Q: What does r²SCAN+rVV10 give for the reaction O-H* + MoO2Cl2 → O-MoO2Cl* + HCl at a full inhibitor layer of (dimethylamino)trimethylsilane (bound by SiMe3(NMe2) + H* → SiC3H9* + C2H7N; 3.1 per nm²) on hydroxylated monoclinic HfO2(-111), with 2.3 terminal OH and 2.3 bridging OH per nm² (1.31 nm² cell) (remark: not checked against measurements)?
A: The reaction energy from the separated reactants to the separated products is 1.34 eV.

Task: estimate the optB88-vdW//r²SCAN+rVV10 result for the reaction O-[C3H9Si]* + Cu(hfac)2 → O-Cu(hfac)* + [C3H9Si]hfac (Cu(hfac)2 = bis(hexafluoroacetylacetonato)copper) at a full inhibitor layer of (dimethylamino)trimethylsilane (bound by SiMe3(NMe2) + H* → SiC3H9* + C2H7N; 0.7 per nm²) on methylated amorphous SiO₂ with 2.8 Si-CH₃/nm² and 1.4 OH/nm² (model of SiOCH) (1.45 nm² supercell) (remark: not checked against measurements; one patch of a glass that a learned potential made; the slab may have a lower form).
Answer: reaction energy from the separated reactants to the adsorbed products -0.08 eV and reaction energy from the separated reactants to the separated products 1.08 eV

Task: estimate the optB88-vdW//r²SCAN+rVV10 result for the reaction MoCl5 → MoCl4* + Cl* at a full inhibitor layer of benzaldehyde (bound by benzaldehyde → benzaldehyde*; 2.2 per nm²), less one molecule per cell, on TiN(100) (clean surface) (1.78 nm² supercell) (remark: not checked against measurements; its electronic state is in doubt; other bonds change too; the inhibitors move aside, over an unknown barrier).
Answer: reaction energy from the separated reactants to the adsorbed products -5.33 eV

Q: What does optB88-vdW//r²SCAN+rVV10 give for the reaction WF6 → WF5* + F* at a full inhibitor layer of acetylacetone (enol) (bound by Hacac → C5H7O2* + ½ H2; 2.7 per nm²), less one molecule per cell, on bare W(110) (1.48 nm² cell) (remark: not checked against measurements)?
A: The reaction energy from the separated reactants to the adsorbed products is -3.62 eV.

Task: estimate the HSE06-D3(BJ)//r²SCAN+rVV10 result for the reaction [C4H9O3P]H* + MoCl5 → [C4H9O3P]MoCl4* + HCl at a full inhibitor layer of butylphosphonic acid (bound by BuPO3H2 + OH* → PC4H10O3* + H2O; 3.4 per nm²), less one molecule per cell, on OH-terminated a-MoO₃ (4.1 OH/nm²) as a model for molybdenum native oxide (1.46 nm² supercell) (remark: not checked against measurements; a chelated product may be lower; one patch of a glass that a learned potential made; the reference layer relaxed to a lower form).
Answer: reaction energy from the separated reactants to the separated products 0.19 eV

Task: estimate the RPBE//r²SCAN+rVV10 result for the reaction Ru(dmbd)(CO)3 → Ru(dmbd)(CO)2* + CO* (Ru(dmbd)(CO)3 = tricarbonyl(2,3-dimethylbutadiene)ruthenium) on H/Ru(0001) (θ = 1 ML, fcc hollows) (1.01 nm² supercell) (remark: not checked against measurements).
Answer: reaction energy from the separated reactants to the adsorbed products 1.65 eV

Q: What does r²SCAN+rVV10 give for the reaction Ru(tmm)(CO)3 → Ru(tmm)(CO)2* + CO* (Ru(tmm)(CO)3 = tricarbonyl(trimethylenemethane)ruthenium) at a full inhibitor layer of aniline (bound by aniline → C6H6N* + ½ H2; 3.7 per nm²), less one molecule per cell, on clean (110) facet of Cu (1.08 nm² supercell) (remark: not checked against measurements; the inhibitors move aside, over an unknown barrier)?
A: The reaction energy from the separated reactants to the adsorbed products is -0.56 eV.

Task: estimate the optB88-vdW//r²SCAN+rVV10 result for the reaction Si-H* + MoCl5 → Si-Cl* + MoHCl4 on β-Si₃N₄(0001) surface terminated with 6.0 Si-H and 6.0 NH groups per nm² (1.50 nm² supercell) (remark: not checked against measurements).
Answer: reaction energy from the separated reactants to the adsorbed products -0.76 eV, reaction energy from the separated reactants to the separated products -0.21 eV and energy of desorption of the volatile product 0.55 eV

Task: estimate the optB88-vdW//r²SCAN+rVV10 result for the reaction Mo(C6H6)* + H2 → MoH(C6H6·H)* on AlN(0001), with NH2 on three in four of the top Al atoms and NH3 on the rest, carrying the product of Mo(C6H6)2 → Mo(C6H6)* + C6H6 (1.00 nm² supercell) (remark: not checked against measurements; the polar slab has an unscreened field; the precursor's own reaction is doubtful).
Answer: reaction energy from the separated reactants to the adsorbed products -0.37 eV

Q: What does HSE06-D3(BJ)//r²SCAN+rVV10 give for the reaction MoOCl4 → MoOCl3* + Cl* (opening one of the surface's Si-Si bonds) on H-terminated Si(110) (one H per top-layer Si atom) (1.25 nm² supercell) (remark: not checked against measurements; a structure isn't fully relaxed; the path runs on past a lower product)?
A: The reaction energy from the separated reactants to the adsorbed products is 0.04 eV.

Task: estimate the r²SCAN+rVV10 result for the reaction RuCp2 → Ru(C5H5)* + C5H5* (RuCp2 = bis(cyclopentadienyl)ruthenium) on hydroxylated wz-ZnO(0001) slab with a bridging OH surface density of 5.6 nm⁻² (1.08 nm² supercell) (remark: not checked against measurements; the polar slab has an unscreened field).
Answer: reaction energy from the separated reactants to the adsorbed products 0.42 eV

Q: What does rev-vdW-DF2//r²SCAN+rVV10 give for the reaction MoCl5 → MoCl4* + Cl* at a full inhibitor layer of phenylphosphonic acid (bound by PhPO3H2 + OH* → PC6H6O3* + H2O; 3.6 per nm²) on amorphous Al₂O₃ with 7.2 OH per 100 Å² of surface (1.11 nm² supercell) (remark: not checked against measurements; one patch of a glass that a learned potential made; the slab has a lower form)?
A: The reaction energy from the separated reactants to the adsorbed products is 1.09 eV.

Q: What does r²SCAN+rVV10 give for the reaction Ru(cymene)(chd) → Ru(chd)* + cymene* (Ru(cymene)(chd) = (1,3-cyclohexadiene)(p-cymene)ruthenium) on bare Mo(110) (1.12 nm² cell) (remark: not checked against measurements)?
A: The annealed-surface reaction energy, separated reactants to adsorbed products is -3.39 eV.

Q: What does optB88-vdW//r²SCAN+rVV10 give for the reaction MoO2Br2 → MoO2Br* + Br* on amorphous-like RuO₂ layer on Ru(0001) with 3.8 surface OH per nm² (modelling Ru's native oxide) (1.57 nm² supercell) (remark: not checked against measurements; its electronic state is in doubt; one patch of a glass that a learned potential made)?
A: The reaction energy from the separated reactants to the adsorbed products is -1.09 eV.

Q: What does HSE06-D3(BJ)//r²SCAN+rVV10 give for the reaction C6H11* + H2O → C6H12O + H* at a full inhibitor layer of 3-hexyne (bound by hexyne + H* → C6H11*; 2.7 per nm²) on amorphous WO₃ with an OH density of 4.1 nm⁻², as a model of native W oxide (1.46 nm² supercell) (remark: r2SCAN+rVV10 missed its lab check on layers' densities and losses; one patch of a glass that a learned potential made)?
A: The reaction energy from the separated reactants to the adsorbed products is 0.04 eV, the reaction energy from the separated reactants to the separated products is 0.30 eV and the energy of desorption of the volatile product is 0.26 eV.

Q: What does rev-vdW-DF2//r²SCAN+rVV10 give for the reaction HfCp(OMe)3 → C8H13HfO3* + H* (by C-H scission, with the H going to the surface's N; HfCp(OMe)3 = (cyclopentadienyl)trimethoxohafnium) on uncovered cubic TaN(100) in a distorted form (1.54 nm² supercell) (remark: not checked against measurements; a structure isn't fully relaxed; its electronic state is in doubt; the ideal slab's distortion is peculiar to this cell)?
A: The annealed-surface reaction energy, separated reactants to adsorbed products is -3.26 eV.